Within PBE+U, the iron cobalt zinc oxide Fe4Co5Zn3O16 (space group #115) is found to have an atomic volume of 10.3 Å^3/atom.
Within PBE+D3(BJ), Ga4Te2SeS (space group P3m1) is found to have a formation energy per atom of -0.44 eV per atom.